First-principles data

InGaZnO$_4$ (amorphous, low density, 5.53 g/cm³), Ga atom (neighbours O at 1.83, 1.84 and 1.86 Å; H at 1.65 Å; nearest metal In at 3.06 Å; 1.65 Å from the defect) at an O vacancy holding two H (charge +1; as two H on metals; the missing O was bonded to 2 In, 1 Ga and 1 Zn; nearest metals Ga at 1.7 Å, Zn at 2.0 Å, In at 2.6 Å, In at 2.9 Å and Ga at 3.1 Å)
functional: HSE06 on r2SCAN geometries
remark: a learned potential made the glass; the structure isn't a minimum in HSE06; this form is never the stable one in HSE06
s-projected atomic spin population (PAW sphere): 0.002 electrons
p component of the local spin magnetization in the PAW sphere: 0.004 electrons
atomic d spin population ρ$_d$ within the PAW radius: 0.001 electrons

amorphous InGaZnO_x (In/Ga/Zn molar ratio 1/1/2), Zn atom (neighbours O at 1.92, 1.93 and 1.96 Å; H at 1.70 Å; nearest metal Zn at 2.79 Å; 1.7 Å from the defect) at an O vacancy holding two H (charge +1; as two H on metals; the missing O was bonded to 1 Ga and 2 Zn; nearest metals Ga at 1.9 Å, Zn at 2.0 Å, Zn at 2.2 Å, Zn at 3.2 Å and Ga at 3.3 Å)
functional: LAK on r2SCAN geometries
remark: a learned potential made the glass; the structure isn't a minimum in HSE06; this form is never the stable one in HSE06
s-projected atomic spin population (PAW sphere): -0.001 electrons
p component of the local spin magnetization in the PAW sphere: 0.026 electrons
atomic d spin population ρ$_d$ within the PAW radius: 0.056 electrons